Simulation summary

We ran RPBE on rescaled r2SCAN geometries on F trapped at a vacancy in Ag [Fm-3m] (F next to 12 Ag) (remark: not checked against measurements) and found that its interstitial F–vacancy binding energy without zero-point correction (positive = attractive) is 1.10 eV.

We ran PBEsol on rescaled r2SCAN geometries on fluorine trapped by the nitrogen vacancy in TaN [P-6m2] (F next to 6 Ta and 8 N) (remark: not checked against measurements) and found that its interstitial F–vacancy binding energy without zero-point correction (positive = attractive) is 3.30 eV and its F–vacancy binding energy (relative to interstitial F, positive for attraction, with r2SCAN ZPE correction) is 3.36 eV.

We ran PBEsol on rescaled r2SCAN geometries on fluorine trapped by the aluminum vacancy in CoAl [Pm-3m] (F next to 4 Al and 1 Co, one Co atom moved from its own site to a site of Al) (remark: not checked against measurements; run without spin, though r2SCAN would give the crystal moments; run without spin, though it lies lower with spin) and found that its interstitial F–vacancy binding energy without zero-point correction (positive = attractive) is 2.73 eV and its F–vacancy binding energy (relative to interstitial F, positive for attraction, with r2SCAN ZPE correction) is 2.77 eV.

When fluorine trapped by the titanium vacancy in TiSi₂ [Fddd] (F next to 1 Si and 1 Ti) is calculated with RPBE on rescaled r2SCAN geometries (remark: not checked against measurements), the interstitial F–vacancy binding energy without zero-point correction (positive = attractive) is 1.82 eV and the F–vacancy binding energy (relative to interstitial F, positive for attraction, with r2SCAN ZPE correction) is 1.82 eV.

When fluorine trapped by the silicon vacancy in CoSi [P2₁3] (F next to 6 Co and 3 Si) is calculated with DFT (r2SCAN) (remark: not checked against measurements), the interstitial F–vacancy binding energy without zero-point correction (positive = attractive) is 3.41 eV and the binding energy E_b between the vacancy and the F interstitial (zero-point vibrations included, positive if binding is favourable) is 3.44 eV.

We ran DFT (r2SCAN) on fluorine trapped by the scandium vacancy in ScAl [Pm-3m] (F next to 2 Al and 3 Sc) (remark: not checked against measurements) and found that its interstitial F–vacancy binding energy without zero-point correction (positive = attractive) is 0.35 eV and its binding energy E_b between the vacancy and the F interstitial (zero-point vibrations included, positive if binding is favourable) is 0.35 eV.

When fluorine trapped by the silicon vacancy in TiSi [Pnma] (F next to 3 Ti) is calculated with r2SCAN+rVV10 on rescaled r2SCAN geometries (remark: not checked against measurements), the interstitial F–vacancy binding energy without zero-point correction (positive = attractive) is 3.61 eV and the F–vacancy binding energy (relative to interstitial F, positive for attraction, with r2SCAN ZPE correction) is 3.63 eV.

We ran RPBE on rescaled r2SCAN geometries on F trapped at a vacancy in Ta [Im-3m] (F next to 5 Ta) (remark: not checked against measurements) and found that its interstitial F–vacancy binding energy without zero-point correction (positive = attractive) is 1.96 eV and its F–vacancy binding energy (relative to interstitial F, positive for attraction, with r2SCAN ZPE correction) is 1.97 eV.

When F trapped at a vacancy of Al in AuAl2 [Fm-3m] (F next to 1 Al) is calculated with r2SCAN+rVV10 on rescaled r2SCAN geometries (remark: not checked against measurements), the interstitial F–vacancy binding energy without zero-point correction (positive = attractive) is 0.86 eV.

We ran RPBE on rescaled r2SCAN geometries on fluorine trapped by the titanium vacancy in TiAl [P4/mmm] (F next to 4 Ti, one Al atom moved from its own site to a site of Ti) (remark: not checked against measurements; run without spin, though r2SCAN would give the crystal moments) and found that its interstitial F–vacancy binding energy without zero-point correction (positive = attractive) is 1.09 eV and its F–vacancy binding energy (relative to interstitial F, positive for attraction, with r2SCAN ZPE correction) is 1.10 eV.

When F trapped at a vacancy in W [Im-3m] (F next to 5 W) is calculated with RPBE on rescaled r2SCAN geometries (remark: not checked against measurements), the interstitial F–vacancy binding energy without zero-point correction (positive = attractive) is 4.05 eV and the F–vacancy binding energy (relative to interstitial F, positive for attraction, with r2SCAN ZPE correction) is 4.11 eV.

When F trapped at a vacancy of Pd in Pd2Si [P-62m] (the lowest of the inequivalent Pd sites, F next to 1 Si) is calculated with RPBE on rescaled r2SCAN geometries (remark: not checked against measurements), the interstitial F–vacancy binding energy without zero-point correction (positive = attractive) is 0.88 eV and the F–vacancy binding energy (relative to interstitial F, positive for attraction, with r2SCAN ZPE correction) is 0.88 eV.

When fluorine trapped by the aluminum vacancy in RuAl [Pm-3m] (F next to 2 Al and 2 Ru, one Ru atom moved from its own site to a site of Al) is calculated with PBEsol on rescaled r2SCAN geometries (remark: not checked against measurements; the lone vacancy reconstructs, with one Ru atom moved from its own site to a site of Al), the interstitial F–vacancy binding energy without zero-point correction (positive = attractive) is 3.21 eV and the F–vacancy binding energy (relative to interstitial F, positive for attraction, with r2SCAN ZPE correction) is 3.23 eV.

We ran r2SCAN+rVV10 on rescaled r2SCAN geometries on fluorine trapped by the nitrogen vacancy in HfN [Fm-3m] (F next to 6 Hf) (remark: not checked against measurements) and found that its interstitial F–vacancy binding energy without zero-point correction (positive = attractive) is 2.14 eV and its F–vacancy binding energy (relative to interstitial F, positive for attraction, with r2SCAN ZPE correction) is 2.22 eV.

When F trapped at a vacancy of Ru in RuSi [Pm-3m] (F next to 3 Si and 1 Ru) is calculated with r2SCAN+rVV10 on rescaled r2SCAN geometries (remark: not checked against measurements), the interstitial F–vacancy binding energy without zero-point correction (positive = attractive) is 2.81 eV and the F–vacancy binding energy (relative to interstitial F, positive for attraction, with r2SCAN ZPE correction) is 2.85 eV.

When fluorine trapped by the tungsten vacancy in WN [Pm-3m] (F next to 3 W, host N displaced off the lattice sites) is calculated with RPBE on rescaled r2SCAN geometries (remark: not checked against measurements; the lowest interstitial has a host atom off its site, which may take a high barrier to reach; in the undisturbed crystal it would dissolve less, bind to vacancies much more strongly and perhaps move faster), the interstitial F–vacancy binding energy without zero-point correction (positive = attractive) is 3.36 eV and the F–vacancy binding energy (relative to interstitial F, positive for attraction, with r2SCAN ZPE correction) is 3.36 eV.